DFT results

| formula | symmetry | system | functional | remark | result |
|---|---|---|---|---|---|
| cubic RhAl (rhodium aluminide) | Pm3̄m, no. 221 | randomly placed Ru atoms on Rh sites, Rh-site fraction 12%, overall site fraction 6.1/100 | LDA on PBEsol geometries | - | N(EF) 0.14 states/(eV atom) |
| the gas-phase reaction AsCl2(SH) → AsCl2 + SH | - | - | CCSD(T)//PBE0-D3(BJ) | not checked against measurements | enthalpy of bond dissociation at 298 K 238.4 kJ/mol |
| ζ-diniobium pentoxide | - | aluminum-for-niobium substitution, atoms exchanged with reservoirs of the pure elements | r2SCAN with HSE06 band edges | not checked against measurements | defect formation enthalpy with the Fermi energy at midgap 2.79 eV; favored charge state for the Fermi level at the gap center -2 e |
| HCOOH on C/Rh(111) at an C precoverage of 4.0 atoms/nm² | - | in-plane cell area 1.01 nm² | rev-vdW-DF2 | this method missed its lab check on clean surfaces | binding energy to the surface (negative if bound) -0.79 eV |
| non-crystalline SiO₂ bearing 4.1 fluorine atoms per nm² | - | etch step (*O)SiF3 + CH3F(g) → *OCH3 + SiF4(g) (CH3F breaking the last Si-O back bond; once the site has reacted with 1 HF), at the Si atom initially coordinated to three F at 1.56, 1.57 and 1.57 Å and one O at 1.61 Å, breaking the 1.61 Å bond, 1.45 nm² supercell | r2SCAN+rVV10 | one edge is a state of the slab's back; one patch of a glass that a learned potential made; one site of one small amorphous model; the surface is metastable, as it has a lower form | lowest unoccupied eigenvalue of the reacted slab, referenced to the vacuum level, with no gas-phase products present -2.22 eV |
| β-Si3N4(0001) with 6.0 OH and 6.0 NH per nm² | - | reaction O-H* + Mo(MeCp)(CO)2(NO) → O-Mo(CO)2(NO)* + MeCpH (Mo(MeCp)(CO)2(NO) = dicarbonyl(methylcyclopentadienyl)(nitrosyl)molybdenum), 1.50 nm² cell | rev-vdW-DF2//r2SCAN+rVV10 | r2SCAN+rVV10 missed its lab check on barriers; a higher saddle may lie on the way; an unconfirmed saddle; the slab has a lower form | energy barrier with respect to the adsorbed state 1.57 eV; ΔETS (vs. separated reactants) 0.92 eV |
| TaI₃ adsorbed on the N-terminated (101̄1) surface of ε-TaN | - | - | r2SCAN+rVV10//rev-vdW-DF2 | the same calculation in rev-vdW-DF2 missed its lab check on binding energies; some starts fell apart, so it may be short-lived | ΔG_ads (harmonic approximation, 200 °C, 10 Pa) -5.34 eV; ΔG_ads (harmonic approximation, 300 °C, 10 Pa) -5.03 eV; ΔG_ads (harmonic approximation, 400 °C, 10 Pa) -4.72 eV |
| amorphous InGaZnO4 of low density (5.53 g/cm³) | - | O atom (bonded to 1 In and 2 Ga; 3.63 Å from the defect) at interstitial H (charge -1; as a hydroxyl; nearest metals In at 2.6 Å, Ga at 2.6 Å, Ga at 3.1 Å, In at 3.3 Å and Ga at 3.4 Å) | DFT-r2SCAN | such values missed their lab check; a learned potential made the glass; metals trap two of the electrons, and in HSE06 such forms are almost never as stable as charge +1 | ¹⁷O quadrupolar coupling constant C_Q 5.01 MHz; asymmetry parameter of the nuclear quadrupole interaction 0.78 |
| (Mg, Ge)-codoped w-GaN with Mg on 8.33% and Ge on 8.33% of cation sites | - | zero stress, one Ga₄₀Mg₄Ge₄N₄₈ special quasirandom structure (SQS) | DFT-HSE06 | not checked against measurements | clamped static relative permittivity perpendicular to the c axis 9.34; static dielectric tensor component ε33 at fixed strain 10.40 |
| fluorine substituting for oxygen in amorphous indium gallium zinc oxide (In:Ga:Zn = 2:1:1) | - | on a threefold O site with In neighbors at 2.02, 2.06 and 2.12 Å in the pristine host, Fermi energy at the conduction band edge, with respect to ½F₂ and ½O₂ | HISS | a learned potential made the glass; not checked against measurements; one site in one model; the ion has left its site, so it's more like an interstitial near a neutral vacancy | formation energy of the defect in the -1 charge state -0.36 eV |
| CH₃NNH adsorbed on the Pt(111) surface | - | - | optB88-vdW//rev-vdW-DF2 | the same calculation in rev-vdW-DF2 missed its lab check | binding energy to the surface (negative if bound) -1.61 eV; ΔEf (vs. CH₄(g), NH₃(g), H₂(g)) 2.10 eV |
| bare Mo(110) | - | reaction AlEt3 → AlEt2* + Et* (AlEt3 = triethylaluminium) at a full inhibitor layer of aniline (bound by aniline → C6H6N* + ½ H2; 2.6 per nm²), 1.54 nm² cell, gas at 10 Pa | transition-state theory on optB88-vdW//r2SCAN+rVV10 | not checked against measurements; an upper limit; from a constrained structure, not a true saddle; the inhibitors move aside, over an unknown barrier; the true top may be higher; with estimated vibrations | log10 of the forward rate constant from the adsorbed state (s⁻¹) at 250 °C -17.8 |
| one In-for-Si substitution 2.7 Å deep in IrSi(011) with Si termination | - | axis convention b < a < c | rev-vdW-DF2 | - | height of In relative to the top atomic plane of the clean surface -2.45 angstrom; In off-centering distance 0.23 angstrom; minimum In–Ir interatomic distance 2.61 angstrom; minimum In–Si interatomic distance 2.92 angstrom; q_Bader(In) 0.80 e; largest atomic displacement in the host lattice 0.49 angstrom |
| intermediate formed when MoO₂F₂ undergoes gas-phase ligand exchange with AlH₃ to yield MoH(O)₂F and AlH₂F | - | singlet, whose only reacting bonds are the old Mo-F and the new Mo-H, off the path | ωB97X-D3(BJ) | - | r(Al–F) for the bond made in the reaction 3.95 angstrom; Mayer bond order of the new Al–F bond made by the reaction 0.00 |
| gaseous CHFI | - | name: fluoroiodomethyl radical | ωB97M-V//ωB97X-D3(BJ) | - | C 2p contribution to the orbital occupied by the extra electron at the optimized anion geometry 47 %; I 5p contribution to the orbital occupied by the extra electron at the optimized anion geometry 22 %; C 2s contribution to the orbital occupied by the extra electron at the optimized anion geometry 18 %; F 2p contribution to the orbital occupied by the extra electron at the optimized anion geometry 9 %; RMS radius of the excess-electron orbital in the relaxed anion 1.8 angstrom |
| Ru(0001)-(2×2) with 0.25 ML of O in hcp sites | - | Sn atom (in C6H18N3Sn; bonded to 3 N, and to 2 Ru of the surface) of reacted Sn(NMe2)4 (split into C6H18N3Sn (on Ru) and C2H6N (on Ru)), at a coverage of 0.99/nm² | r2SCAN on r2SCAN+rVV10 geometries | other products may be lower | Bader charge on Sn in the ground state 1.54 e; final-state partial charge on Sn from Bader analysis, including the charge of the core hole 1.60 e; increase in the adsorbate's Bader electron population with the core hole (an overestimate of the charge transfer) 0.89 |
| sinoite (disilicon dinitride oxide) | - | interstitial titanium atom, lowest-energy state along the hop path | DFT-r2SCAN | a rival form or path lies close; the supercell may bias an open shell's anisotropy; not checked against measurements | lowest principal value of the elastic dipole tensor for q = +2, EF = E_VBM (positive = expansive) -10.4 eV; intermediate principal value of the elastic dipole tensor (positive = expansive) for charge state +2, Fermi level at the VBM -6.1 eV; largest principal value of the elastic dipole tensor in charge state +2 with the Fermi level at the VBM (positive for lattice expansion) -1.3 eV |
| cubic GaN (gallium mononitride) | F4̄3m, no. 216 | Ca on Ga's site at the intrinsic stacking fault on (111), charge state -1 | DFT-r2SCAN | not checked against measurements | dopant segregation energy at the site closest to the fault plane, taken from the side of the polar fault with the lower dopant energy, negative values meaning segregation is favored -0.062 eV |
| p(2×2) asymmetric-dimer structure of clean Ge(100) | - | reaction SiH3Cl → SiH3* + Cl*, lateral cell area 1.28 nm², under 10 Pa of gas | transition-state theory on rev-vdW-DF2//r2SCAN+rVV10 | this method missed its lab check on sticking probabilities; a lower path may exist | Arrhenius activation energy for reaction from the adsorbed state (250 °C) 0.30 eV; log10 of the forward rate constant from the adsorbed state (s⁻¹) at 250 °C 8.4; decadic logarithm of the reverse reaction rate constant, k in s⁻¹, at 250 °C 1.7; base-10 logarithm of the per-site forward rate in s⁻¹ at 250 °C, assuming no reverse reaction 0.5 |
| gas-phase reaction HfI3 → HfI2 + I | - | - | a collision-limit estimate on PBE0-D3(BJ) | not checked against measurements | upper-bound log10 k(p→∞) at 200 °C, with k in s⁻¹ -24.0; upper-bound log10 k(p→∞) at 300 °C, with k in s⁻¹ -17.1; upper-bound log10 k(p→∞) at 400 °C, with k in s⁻¹ -12.2 |
| XeF₂ on chlorinated monoclinic HfO₂(1̄11) with 2.3 singly coordinated (terminal) and 6.9 bridging Cl per nm² | - | intact molecule, surface coverage 0.76 nm^-2 | r2SCAN+rVV10 | at best metastable, as a reacted form is lower in r2SCAN+rVV10 | total Bader charge summed over the adsorbate atoms, net of nuclear charge -0.01 e; vacuum level shift upon adsorption -0.06 eV |
| the fourth transition state in the aqueous cleavage of the Si-O bond of Si(OH)2F-OSi(OH)3 (a cluster model of SiO2) by acid hydrolysis with H3O⁺ | - | 3 further explicit waters, etchant at 1 mol/L, associative path; at this point: Si-O breaks | ωB97M-V/SMD//B3LYP-D4 | - | WBI(Si–O_leaving) 0.23; IAO partial charge of the central Si 1.96 e; leaving O atom charge (IAO) -0.87 e |
| RhSi | Pnma | jump of one host Si atom into a neighboring Si vacancy, 3.62 Å jump with fractional vector 0.13, -0.5, -0.5 | LAK + a wind-force scattering model | the same calculation in r2SCAN missed its lab check; may be far off, as the crystal has few carriers; its sign is often wrong in transition metals | wind effective valence times resistivity, K, with the current parallel to the atomic jump (negative sign for a wind force along the electron flow) 606 μΩ·cm |
| TiN | Fm-3m | in shear on (001) along [110], other stresses relaxed | DFT-PBEsol | the same calculation in r2SCAN missed its lab check | theoretical shear strength at the first true-stress peak 36.3 GPa |